Computed values

| Crystal | System | Functional | Remark | Result |
|---|---|---|---|---|
| aqueous cleavage of the Si-O bond of SiH2(SiH3)-OH (a cluster model of silicon) by F⁻ | extra explicit waters: 3, etchant: 1 M, mechanism: associative | PBE0-D3(BJ)/SMD//B3LYP-D4 | this method missed its lab check; rough, as its top isn't a saddle | Gibbs energy barrier at 25 °C (largest rise from the reactants or any minimum reached first) 81.2 kJ/mol; log10 of the Eyring rate per bond in s⁻¹ (25 °C, 1 mol/L of etchant) -1.4 |
| product complex of the gas-phase ligand exchange ScCp3 + Al(CH3)3 → Sc(CH3)Cp2 + Al(CH3)2Cp | calculated as a singlet | ωB97X-D3(BJ) | - | Sc-H Mayer bond order (additional bond between the two reactants) 0.12; total Hirshfeld charge on the first reactant's atoms 0.04 e |
| Ca-doped polar orthorhombic Hf0.5Zr0.5O2 (Pca2₁) with Ca on 3.12% of cation sites and charge-compensating vacancies on 1.56% of O sites | (111) thin film under -2% epitaxial strain, equal biaxial, one Zr16Hf15CaO63 SQS supercell, single-domain, Cartesian 1 along the longest lattice vector of the polar cell, 3 along +P with fluorite as the zero of polarization | DFT-PBEsol | not checked against measurements | piezoelectric constant e33 -1.76 C/m²; piezoelectric constant e31 -0.89 C/m²; piezoelectric constant e32 -1.69 C/m²; piezoelectric constant e15 -0.10 C/m²; piezoelectric constant e24 0.73 C/m² |
| SiN(C(CH3)(NCH3))(CH3) adsorbate on the Ru(10-15) slab | - | r2SCAN+rVV10//rev-vdW-DF2 | the same calculation in rev-vdW-DF2 missed its lab check | formation energy (against CH4(g), NH3(g), SiH4(g) and H2(g)) 0.31 eV |
| bare 4H-SiC(11-20) | etch step CH3F(g) → CH3 (on 1 Si) + F (on 1 Si) (CH3F breaking its C-F bond), 1.07 nm² cell | rev-vdW-DF2//r2SCAN+rVV10 | not checked against measurements; a lower path may exist; a spin crossing wasn't calculated; its electronic state is in doubt | reverse barrier 2.71 eV |
| amorphous InGaZnO4 | O atom (bonded to 1 In, 1 Ga and 2 Zn at 1.84 to 2.14 Å), melt-quench model no. 6, without defects | LAK on r2SCAN geometries | such values missed their lab check; a learned potential made the glass; the sign means little, as η is near 1 | quadrupole coupling C_Q of ¹⁷O 2.22 MHz |
| gas-phase reaction SiF4 + H2O → SiF3(OH) + HF | - | ωB97M-V//PBE0-D3(BJ) | - | reaction enthalpy at 298 K 28.9 kJ/mol; Gibbs energy of reaction at 298 K and 1 bar 24 kJ/mol; Gibbs energy of reaction at 500 K and 1 bar 20 kJ/mol; Gibbs energy of reaction at 700 K and 1 bar 16 kJ/mol |
| otherwise H-covered Si(001)-2×1 | reaction SnH4(g) → SnH3* + H* (dissociative adsorption) at the two atoms of one dimer (bare Ge and bare Ge), 2.36 nm² cell | rev-vdW-DF2//r2SCAN+rVV10 | r2SCAN+rVV10 missed its lab check on barriers | activation barrier (from the adsorbed state) 0.19 eV; transition-state energy (relative to the separated reactants) -0.23 eV; reverse barrier 1.64 eV |
| gaseous OF2 | name: oxygen difluoride | ωB97M-V//ωB97X-D3(BJ) | not checked against measurements | vertical ionization energy 13.23 eV; adiabatic electron affinity (the anion is much stretched) 2.47 eV; anion vertical detachment energy (the anion is much stretched) 4.04 eV |
| clean tungsten (110) surface | MoO2Cl2 adsorbed on a full inhibitor layer of dichlorodimethylsilane (bound by SiMe2Cl2 → SiC2H6* + 2 Cl*; 2.0 per nm²), cell footprint 1.48 nm², gas pressure set to 10 Pa | transition-state theory on rev-vdW-DF2//r2SCAN+rVV10 | not checked against measurements; the inhibitors move aside, over an unknown barrier; with estimated vibrations | log10 of the equilibrium fractional coverage by the intact molecule, ignoring reactions (400 °C) 0.0 |
| 2H-AlN | As_Al center, orientational average, As in an off-center position, net defect charge -2, free-carrier scattering omitted | r2SCAN + T-matrix and Boltzmann transport | this method missed its lab check on dopants that give free carriers; the defect's scattering is probably a little low | threshold defect concentration (lowering the lattice thermal conductivity at 300 K by 10%) 1.7e+18 cm⁻³; threshold defect concentration (lowering the lattice thermal conductivity at 300 K by 50%) 2.5e+19 cm⁻³ |
| reaction Mo(Cp)* → Mo* + (Cp)* on Mo(111) | - | rev-vdW-DF2 | this method missed its lab check; DFT didn't follow the whole path | activation barrier from the adsorbed reactant 1.16 eV |